First-principles data

Crystal  Symmetry  Case  Method  Remark  Result  experimental value
monoclinic YLiO2  -  -  r2SCAN  -  mass density 4.09 g/cm3; energy above the convex hull of competing phases 16 meV per atom; cohesive energy 5.99 eV atom⁻¹  YLiO2 (phase not stated): density = 4.12 g/cm³
CsTbTe4  P4/nbm  -  r2SCAN  -  volume per atom 37.8 Å^3/atom  -
rhombohedral Ni2Y2Se  No. 166  -  r2SCAN  -  mass density 6.13 g/cm3; energy above the convex hull of competing phases -9 meV per atom; cohesive energy 5.08 eV atom⁻¹; total DOS at the Fermi energy 0.57 per eV per atom  -
hexagonal Cu5Si (pentacopper silicide)  No. 189  -  r2SCAN  -  electron–phonon coupling constant times mean square phonon energy (r2SCAN, including any spin–orbit correction) 156 meV²; α²F-weighted log-average phonon energy from r2SCAN, including any correction for SOC 16.9 meV  -
Al5As3Se3  Cm  carriers: both  full matrix elements in PBEsol, on HSE06's bands  -  electron mobility μe (full matrix elements) 200 cm² V⁻¹ s⁻¹; mobility of holes computed using the full matrix elements 9 cm² V⁻¹ s⁻¹  -
C14 Laves phase NbFe2  P63/mmc  -  r2SCAN  -  volume per atom 13.7 Å^3/atom  -
monoclinic Er2Na2B2SeO10  No. 14  -  r2SCAN  4f moments left out  total magnetic moment per atom 0.00 Bohr magnetons per atom  -
cubic V4Cu3AgO12  No. 204  -  r2SCAN+U  -  total magnetic moment per atom 0.00 Bohr magnetons per atom  -
tetragonal Ca4Sb2Te  No. 122  -  HSE06  -  300 K lattice thermal conductivity (LTC) along a from the Peierls–Boltzmann equation using HSE06 1.44 W/mK; BTE-calculated LTC along the b axis at room temperature using HSE06 1.44 W/mK; HSE06 κph(300 K) along the crystallographic c axis from the Peierls–Boltzmann equation 1.64 W/mK; mean free path above which phonons carry half of the heat at room temperature (Boltzmann transport, HSE06) 18.5 nm; average lattice thermal conductivity without isotope scattering at room temperature from the Boltzmann transport equation using HSE06 1.52 W/mK; HSE06-BTE ratio of four-phonon to total scattering for heat-conducting modes at room temperature 6.2 %  -
tetragonal WCu2Te4  No. 121  -  an optimally tuned hybrid (PBE-based, with a spin-orbit correction)  -  theoretical difference between the minimum direct gap and the fundamental gap with the optimally tuned hybrid functional 0.25 eV  -
cubic BiAuBa2  No. 225  -  AMSET (on HSE06's bands)  -  electron mobility (μe) in the PD 367.1 cm² V⁻¹ s⁻¹; hole mobility in the photodiode 266.5 cm² V⁻¹ s⁻¹  -
rhombohedral Al2Hf5C3  No. 166  -  r2SCAN  -  total magnetic moment per atom 0.00 Bohr magnetons per atom  -
monoclinic Bi3Se4Br  No. 12  -  r2SCAN+rVV10  -  mass density 7.37 g/cm3; energy above the convex hull of competing phases 4 meV per atom; cohesive energy 3.00 eV atom⁻¹  -
orthorhombic CrP (chromium phosphide)  No. 62  -  r2SCAN  -  mass density 4.94 g/cm3; energy above the convex hull of competing phases -106 meV per atom; cohesive energy 4.01 eV atom⁻¹; total DOS at the Fermi energy 0.21 per eV per atom  density = 5.49 g/cm³ (theoretical density)
Hf2Ge  I4/mcm  -  r2SCAN  -  formation enthalpy -0.73 eV atom⁻¹  -
orthorhombic PdPS (palladium phosphide sulfide)  No. 60  -  an optimally tuned hybrid (PBE-based)  -  short-range HFX fraction αSR (tuned) 20.2 %; second central moment of the Wannier function used in the tuning procedure 1.27 Å²  -
Zr4Cu2In5  P2/m  temperature: 300  self-consistent phonons (a learned potential corrected by r2SCAN, on DFT's structure as the potential relaxed it when warm)  -  static frequency of the softest supercell mode at room temperature from SCPH with an r2SCAN-corrected MLIP 21 cm⁻¹; SCPH static frequency of the lowest cell-doubling phonon at room temperature with an r2SCAN-corrected MLIP 21 cm⁻¹; static frequency of the lowest-lying zone-centre optic mode at room temperature by SCPH with an interatomic potential corrected to the r2SCAN level 51 cm⁻¹; anharmonicity measure σ including zero-point motion at room temperature from SCPH with an r2SCAN-corrected potential 0.22; mean atomic volume at room temperature by SCPH with an r²SCAN-corrected machine-learned force field 20.70 Å^3/atom; F_vib(300 K, SCPH, r2SCAN-corrected MLIP) -40.0 meV per atom  -
Cu2MgSiSe2S2  Pmn21  -  r2SCAN, of the electrons alone, at long wavelengths  -  optical birefringence 0.134; real part of the refractive index 2.556  -
Zr2AlC MAX phase  P63/mmc  -  isotropic Eliashberg theory in r2SCAN  -  superconducting transition temperature from isotropic Eliashberg theory 0.0 K  -
monoclinic Ca4SbBr5  No. 12  -  AMSET (on r2SCAN's bands)  -  electron mobility (μe) in the PD 18.2 cm² V⁻¹ s⁻¹; hole mobility in the photodiode 9.3 cm² V⁻¹ s⁻¹  -
monoclinic RuLaCa2O6  No. 4  -  HSE06  -  theoretical Eg (direct) 2.88 eV  -
rhombohedral MgTiF6 (magnesium hexafluorotitanate)  No. 148  -  G0W0 with the Bethe-Salpeter equation (from r2SCAN)  -  theoretical Eg^opt (G0W0+BSE) 5.73 eV; energy of the lowest-lying direct excitonic state at the G₀W₀+BSE level 5.75 eV; theoretical electron–hole binding energy counted in the optical gap E_opt 3.67 eV  -
rhombohedral SnMgBi2O6  No. 146  -  r2SCAN+rVV10  -  B0 104 GPa  -
rhombohedral HfSBr  No. 160  -  LDA  -  formation enthalpy -1.41 eV atom⁻¹  -